According to r2SCAN+rVV10, the band of the symmetric Hf-O stretch of O bonded to two Hf (mixed with the skeletal bend at Hf bonded to three Cl and two O; one mode per cell) at the reacting site after the step Hf-O-H* + HfCl4 → Hf-O-HfCl3* + HCl (earlier: HfCl4 binds at O-H and loses Cl as HCl, then H2O replaces the grafted group's Cl with OH, releasing HCl (three times)) on OH-terminated α-cristobalite SiO$_2$(101) with 4.9 single Si-OH groups per nm² (cell area 1.6 nm²) (remark: the product may have lower forms) has an average length of the bonds undergoing the stretching vibration of 1.956 Å and a longitudinal interatomic force constant (Cartesian IFC) of the bond of 17.5 eV/Å².
At the r2SCAN with HSE06 band edges level, magnesium in an interstitial position in B-niobium pentoxide (C2/c, #15) (remark: a lower state may be missing; such peaks were too low in GaN) shows a photoluminescence peak energy for radiative recombination of a valence-band hole with the defect in charge state +1 of 3.12 eV.
According to PBEsol on rescaled r2SCAN geometries, phosphorus in an interstitial position in molybdenum (Im$\bar{3}$m, #229) (most stable position, P coordination: 6 Mo, P source: P2(g)) (remark: not checked against measurements) has a dissolution energy neglecting zero-point vibrations of 2.66 eV and an E$_{sol}$ incl. r2SCAN ZPE of 2.72 eV.
At the RPBE on r2SCAN geometries level, W in solid solution in RuTi (Pm$\bar{3}$m, #221) (chemical potentials bounded by the elemental phases or spontaneous vacancy formation, competing compounds not considered) (remark: the same calculation in r2SCAN missed its lab check) shows an equilibrium activation energy Q for diffusion via Ti vacancies in the Ru-rich limit, measured from its lowest-energy site of 5.15 eV and an activation energy for Ti-vacancy-mediated diffusion at equilibrium under Ti-rich conditions, referenced to the most stable site of 8.46 eV.
At the ωB97M-V//ωB97X-D3(BJ) level, gaseous FeI2(CO)2 (name: dicarbonyldiiodoiron) (remark: not checked against measurements; a ground state's spin is unsure; spin-contaminated) shows an adiabatic IP (cation undergoes rearrangement) of 8.62 eV.
At the RPBE on rescaled rev-vdW-DF2 geometries level, Sb in place of one Pt atom 4.0 Å below the Si-terminated PtSi(011) surface (axes b < a < c) (remark: the same calculation in rev-vdW-DF2 missed its lab check on pure metals; metastable, as a structure with a displaced host atom lies lower) shows a formation energy of substitutional Sb at the Pt site relative to SbH$_3$(g) − 3/2 H$_2$(g) and Pt(s) of 3.11 eV.
At the r2SCAN+rVV10 level, (Ga, Ta) co-doped TiO$_2$ in the α-PbO$_2$ structure (2 Ga and 2 Ta on Ti sites per 8 f.u.) (lowest arrangement found, stress-free, space group Cc) (remark: not checked against measurements; the α-PbO2-type cell's phonons weren't tested) shows an avg. bond distance for Ga of 1.977 Å, an effective coordination number (ECoN) of Ga of 5.9, an avg. bond distance for Ti of 1.939 Å, an effective coordination number (ECoN) of Ti of 5.4, an avg. bond distance for Ta of 1.972 Å and an effective coordination number (ECoN) of Ta of 5.7.
According to RPBE//rev-vdW-DF2, the reaction H2* → 2 H* on Ni/Si-terminated NiSi(111) precovered with 2.6 Si per nm² (surface cell area 1.16 nm²) has an activation energy from the adsorbed reactant of 0.61 eV, a reverse barrier referenced to the products adsorbed separately of 1.21 eV and an E$_{TS}$ − E(gas-phase reactant) of 0.63 eV.
According to ωB97M-V//ωB97X-D3(BJ), gaseous WF2(OH) (name: difluoro(hydroxo)tungsten) (remark: not checked against measurements; a ground state's spin is unsure; spin-contaminated) has an adiabatic ionization energy (AIE) of 7.57 eV.
At the PBE0-D3(BJ)//ωB97X-D3(BJ) level, the gas-phase ion-pair formation e⁻ + CHF2OCH3 → CHF2OCH2⁺ + H⁻ + e⁻ (parent molecule: difluoromethyl methyl ether) (remark: not checked against measurements) shows a thermodynamic threshold energy at 0 K of 11.35 eV.
At the scalar-relativistic r2SCAN level, the K–Re pair (neutral atoms, isolated) (most stable electronic state found, plus sign indicates excess positive charge on the Re side) shows a permanent dipole moment (PDM) at R = 0.7 Å of 0.40 D, a permanent dipole moment (PDM) at R = 0.8 Å of 2.08 D, a permanent dipole moment (PDM) at R = 0.9 Å of 0.10 D, a permanent dipole moment (PDM) at R = 1 Å of 0.01 D, a permanent dipole moment (PDM) at R = 1.1 Å of 0.49 D and a permanent dipole moment (PDM) at R = 1.2 Å of 0.45 D.
According to HSE06 on r2SCAN geometries, an O atom (bonded to 3 In and 1 Ga at 1.97 to 2.41 Å) in non-crystalline In-Ga oxide of metal composition In:Ga = 1:2 (pristine, quenched model 1) (remark: such values missed their lab check; a learned potential made the glass) has a ¹⁷O quadrupolar coupling constant C_Q of 1.40 MHz.
At the HSE06 on r2SCAN+rVV10 geometries level, (Sc, Sb) co-doped TiO$_2$ in the α-PbO$_2$ structure (2 Sc and 2 Sb on Ti sites per 8 f.u.) (lowest-energy arrangement identified, zero stress, space group C2/c) (remark: not checked against measurements; the α-PbO2-type cell is partly reconstructed; the α-PbO2-type cell's phonons weren't tested) shows a theoretical bandgap of 4.45 eV.
At the optB88-vdW//rev-vdW-DF2 level, OH on Si-terminated t-MoSi$_2$(112) (surface cell area 1.24 nm²) (remark: not checked against measurements) shows an average formation energy per adsorbate at a coverage of 0.8 nm⁻², relative to gas-phase H$_2$O and H$_2$ of -1.40 eV, an average formation energy per adsorbate at a coverage of 3.2 nm⁻², relative to gas-phase H$_2$O and H$_2$ of -1.35 eV and an average formation energy per adsorbate at a coverage of 4.8 nm⁻², relative to gas-phase H$_2$O and H$_2$ of -1.32 eV.
At the optB88-vdW//r2SCAN+rVV10 level, the reaction Hf(NMe2)4 → Hf(NMe2)3* + NMe2* (Hf(NMe2)4 = tetrakis(dimethylamido)hafnium) at a full inhibitor layer of trichloro(propyl)silane (bound by Si(nPr)Cl3 → SiC3H7* + 3 Cl*; 1.3 per nm²) on bare tungsten(110) (1.48 nm² supercell) (remark: not checked against measurements; from a constrained structure, not a true saddle; the inhibitors move aside, over an unknown barrier) shows an apparent barrier (transition state vs. separated reactants) of -1.31 eV, an E$_a$ from the adsorbed state of 0.13 eV and an increase in TS energy caused by the inhibitor, relative to the uninhibited surface, each at its best site of 1.65 eV.
At the r2SCAN+rVV10 level, ZrO$_2$:(Gd,F) in the polar Pca2₁ phase, 3.12% cation-site Gd and 1.56% anion-site F (zero stress, one Zr$_{31}$GdO$_{63}$F special quasirandom structure (SQS)) shows a Gd effective coordination number of 6.9, a mean bond length of gadolinium atoms of 2.280 Å, a Zr effective coordination number of 6.7, a mean bond length of zirconium atoms of 2.147 Å, an O effective coordination number of 3.4 and a mean bond length of oxygen atoms of 2.148 Å.
According to DLPNO-CCSD(T)/CBS//B3LYP-D4 plus ωB97M-V/SMD solvation, the aqueous reaction H2O + Si(OH)2(OSiH3)(CH2SiH3) → SiH3(OH) + Si(OH)3(CH2SiH3) (undissociated molecules at 1 mol/L in pure water, no explicit solvent) (remark: checked against only a few measurements) has a ΔG$_{rxn}$ at 25 °C of 8.6 kJ/mol.
According to r2SCAN meta-GGA, tellurium substituting for oxygen in β-gallium oxide (C2/m, #12) (O site with 3 Ga ligands, mean bond length 1.91 Å, net spin moment 1 μB when the charge is +1 and 0 μB when it is 0) (remark: one charge is never the lowest (negative U)) has an offset ΔQ of the potential energy curve minima for charge states +1 and 0 of 3.78 amu^½ Å and a maximum displacement of any atom between the q = +1 and q = 0 geometries of 0.27 Å.
According to r2SCAN-D4/SMD//B3LYP-D4, the H$_2$O$_2$ + Si(OH)(GeH$_3$)(SiH$_3$)$_2$ reaction yielding H$_2$O + Si(OH)(SiH$_3$)$_2$(OGeH$_3$) in water (1 molar in pure water, molecules treated as undissociated, explicit solvent omitted) (remark: checked against only a few measurements) has a ΔG$_{rxn}$ at 25 °C of -433.3 kJ/mol.
According to optB88-vdW//rev-vdW-DF2, OH adlayer on Si-terminated Mo$_5$Si$_3$(110) (surface cell area 1.01 nm²) (remark: not checked against measurements) has an average formation energy per adsorbate at a coverage of 1.0 nm⁻², relative to gas-phase H$_2$O and H$_2$ of -1.07 eV, an average formation energy per adsorbate at a coverage of 4.0 nm⁻², relative to gas-phase H$_2$O and H$_2$ of -1.00 eV, an average formation energy per adsorbate at a coverage of 6.0 nm⁻², relative to gas-phase H$_2$O and H$_2$ of -0.98 eV, an average formation energy per adsorbate at a coverage of 8.0 nm⁻², relative to gas-phase H$_2$O and H$_2$ of -0.97 eV, an average formation energy per adsorbate at a coverage of 9.9 nm⁻², relative to gas-phase H$_2$O and H$_2$ of -0.98 eV and an average formation energy per adsorbate at a coverage of 11.9 nm⁻², relative to gas-phase H$_2$O and H$_2$ of -0.95 eV.
At the HSE06 on r2SCAN geometries level, an O atom (bonded to 3 In and 1 Zn; 2.21 Å from the defect) at an O vacancy (charge +2; the missing O was bonded to 2 In and 2 Zn; nearest metals In at 2.0 Å, Zn at 2.3 Å, Zn at 2.3 Å, In at 3.0 Å and Zn at 3.4 Å) in In-Ga-Zn oxide (amorphous, 3:1:1 metal atomic ratio) (remark: such values missed their lab check; a learned potential made the glass; includes a lasting rearrangement of the glass) shows a ¹⁷O quadrupolar coupling constant C_Q of -2.36 MHz.
At the rev-vdW-DF2//r2SCAN+rVV10 level, trimethyl(pyrrolidino)silane adsorbed on bare monoclinic WO3(001) (undissociated, 0.92 molecules/nm²) (remark: not checked against measurements; the gap nearly closes, so it's sensitive to the cell and method; at best metastable, as a reacted form is lower in r2SCAN+rVV10) shows a ΔE$_{ads}$ (negative means binding) of -1.13 eV.
At the PBE0-D3(BJ)//ωB97X-D3(BJ) level, the gas-phase dissociative ionization e⁻ + Ir(MeCp)(C2H4) → Ir(MeCp)⁺ + C2H4 + 2 e⁻ (remark: not checked against measurements) shows a thermodynamic threshold energy at 0 K of 9.34 eV.
At the RPBE level, a single Mo adatom on a 1-ML pseudomorphic W overlayer on Ta(110) (remark: the same calculation in r2SCAN+rVV10 missed its lab check on metal adatoms; the added element's arrangement is assumed) shows an adsorption energy relative to the free atom (negative = bound) of -5.003 eV.
According to HSE06 ΔSCF, an O atom (bonded to 2 Si at 1.63 Å with an angle of 134°; 2.9 Å into the amorphous SiO2 from the Si0.75Ge0.25/SiO2 interface at the channel's upper face) in a stack of HfO$_2$/SiO$_2$ gate stack on Si$_{0.75}$Ge$_{0.25}$(001) biaxially strained to Si (remark: atoms' shifts narrowly missed their lab check; one small model of the interface; the alloy is an ordered stand-in) has an O 1s CLS (ref. mean BE inside a-SiO$_2$ on the upper channel surface) of 0.02 eV.
At the r2SCAN-D4//ωB97X-D3(BJ) level, gaseous In(NMe2) (name: (dimethylamido)indium) (remark: not checked against measurements) shows an ionization energy without geometry relaxation of 7.27 eV, an adiabatic ionization energy (AIE) of 6.77 eV and a vertical electron affinity (VEA) of 0.22 eV.
According to DD-RSH-CAM, iron substituting for gallium in GaAl$_7$N$_8$ (Cm, #8) (alloy with an ordered atomic arrangement) (remark: this method missed its lab check on levels) has an emission FWHM at 300 K for hole capture in charge state -1 of 0.64 eV.
According to DD-PBE0 on HSE06 geometries, molybdenum in an interstitial position in diamond cubic silicon (Fd$\bar{3}$m, #227) (S = 1/2 center, net charge +1, symmetry ~C3v) (remark: sensitive to the k-mesh) has a total spin-up minus spin-down population of the Mo atoms of 0.31 electrons and a total spin-up minus spin-down population of the Si atoms of 0.69 electrons.
According to r2SCAN meta-GGA, EuGe2-type calcium disilicide (P$\bar{3}$m1, #164) (geometry optimized at the r²SCAN level) has a ballistic-limit conductance per cross-sectional area, current crossing the (0001) plane of 0.144 ×10¹⁵ S/m², a ballistic-limit conductance per cross-sectional area, current crossing the (10$\bar{1}$0) plane of 0.210 ×10¹⁵ S/m², a ballistic-limit conductance per cross-sectional area, current crossing the (11$\bar{2}$0) plane of 0.209 ×10¹⁵ S/m² and a ballistic-limit conductance per cross-sectional area, current crossing the (10$\bar{1}$1) plane of 0.196 ×10¹⁵ S/m².
According to harmonic transition-state theory on optB88-vdW//rev-vdW-DF2, Ni(111): cyclo[CH$_2$CH$_2$CH$_2$CH$_2$CH$_2$CH]* → cyclo[CH$_2$CH$_2$CH$_2$CH$_2$CHCH]* + H* (remark: the same calculation in rev-vdW-DF2 missed its lab check on barriers) has a log10 k$_{fwd}$ (s⁻¹) at 200 °C of 8.3, a log10 k$_{fwd}$ (s⁻¹) at 300 °C of 9.1, a log10 k$_{fwd}$ (s⁻¹) at 400 °C of 9.7 and a log10 of the reverse reaction rate per site in s⁻¹ at unit coverages and 300 °C of 6.2.
At the r2SCAN+rVV10 level, a surface Ir atom (bonded to O and 9 Ir, and to C of the adsorbate; 1.2 Å below the adsorbate-free surface's top heavy atom; one of 2 alike) beside reacted Mo(CO)6 (split into C5MoO5 (on Ir and O) and CO (on Ir)) on Ir(111)-(2×2)-O (θ = 1/4, fcc sites) (at a coverage of 0.98/nm²) (remark: other products may be lower) shows a d_Ir-O of 2.06 Å, a length of the shortest iridium–iridium bond of 2.67 Å, a maximum Ir–Ir bond length of 2.81 Å and an interatomic distance of the Ir-C bond (substrate to adsorbate) of 2.08 Å.
According to DFT (PBEsol), wurtzite-type Al$_{0.75}$Sc$_{0.25}$N with yttrium substituted on 8.33% of the cation sites ((0001) layer biaxially strained by -1%, one Al$_{32}$Sc$_{12}$Y$_4$N$_{48}$ quasirandom cell, no configurational averaging) (remark: the same calculation in r2SCAN+rVV10 missed its lab check) has an optical dielectric constant normal to the c-axis of 5.48 and a high-frequency dielectric constant parallel to the c axis of 5.70.